Computed values

BEEF-vdW predicts that CaAg₂Ga₃ (space group P6/mmm, No. 191) has a formation energy of -0.22 eV per atom.